U₃LiNa₃S₈ (space group #166) by r²SCAN -> mean electron mass 5.30 m_e
double perovskite NdSr₂SbO₆ by r²SCAN (remark: 4f levels left out) -> gap slope with pressure 41.0 meV/GPa, computed gap slope with log volume -5.60 eV, computed least direct gap slope with log volume -6.25 eV, hydrostatic bulk modulus 137 GPa
weberite-type GaMgAg₂F₇ by r²SCAN -> elastic constant (C11) 143 GPa, elastic constant (C12) 69.3 GPa, elastic constant (C13) 57.1 GPa, elastic constant (C22) 125 GPa, elastic constant (C23) 63.2 GPa, elastic constant (C33) 107 GPa
Zr4CoCuAs2 (space group Pm) by r²SCAN -> plasma frequency 1.57 eV, rms Fermi velocity 1.67 ×10⁵ m/s, resistivity times mean free path 37.1 ×10⁻¹⁶ Ω m², lowest plasma frequency 1.16 eV, highest plasma frequency 1.78 eV, resistivity times mean free path along best axis 29.1 ×10⁻¹⁶ Ω m²
InMn₂O₅ (space group #63) by r2SCAN+U -> elastic constant (C11) 241 GPa, elastic constant (C12) 115 GPa, elastic constant (C13) 96.1 GPa, elastic constant (C22) 221 GPa, elastic constant (C23) 107 GPa, elastic constant (C33) 277 GPa
Zn₂Au₄MgLa (space group #166) by r²SCAN -> permittivity at 633 nm (ε1) -12, permittivity at 633 nm (ε2) 16
RhTlCs₂Br₆ (space group #225) by r²SCAN -> r2SCAN gap without the coupling 1.60 eV
Cu₂TlICl₂ (space group #11) by r2SCAN+rVV10 -> mean electron mass 0.47 m_e
Pd₃MgSr₂As₄ (space group #115) by r²SCAN -> mean Bader charge (Sr) 1.43 e, mean Bader charge (Mg) 1.60 e, mean Bader charge (Pd) -0.49 e, mean Bader charge (As) -0.75 e
La4N2Se3 (space group Pnma) by r2SCAN+rVV10 -> distance to the next valence band 0.00 eV
MgHf3In4 (space group Pmna) by r²SCAN -> unscreened plasma energy of free electrons 2.46 eV, least unscreened plasma energy over polarisations 2.24 eV, lowest plasmon 13.25 eV, sunlight absorbed by an opaque piece 42 %, daylight through a 10 nm film 20 %, width of hyperbolic range 0.00 eV
La2VN2 (space group C2/m) by HSE -> computed band gap 0.00 eV